Computed values

wurtzite aluminium nitride, yttrium–calcium complex (Y_Al–Ca_Al), charge +1, spin 1, about Cs symmetry, nucleus: Al with 4 N at 1.86 to 1.90 Å, 1.9 Å from the atom with the most spin, mean of 2 alike / HSE06 / ²⁷Al quadrupolar coupling constant: 6.62 MHz / asymmetry of the EFG tensor: 0.49 / N↑ − N↓ in the atom's Voronoi cell: -0.004 electrons / Ns↑ − Ns↓ in the atom's PAW sphere: -0.003 electrons / p-projected spin magnetization within the atom's PAW sphere: -0.006 electrons / Nd↑ − Nd↓ in the atom's PAW sphere: 0.003 electrons
α-Al2O3 (R-3c), interstitial Ru, charge 0, spin 1, about S6 symmetry, nucleus: Al with 6 O at 1.84 to 1.98 Å, 3.69 Å from the atom with the most spin, mean of 6 alike / r2SCAN on HSE06 geometries (remark: the ground state is unsure) / ²⁷Al quadrupolar coupling constant: -5.11 MHz / N↑ − N↓ in the atom's Voronoi cell: 0.003 electrons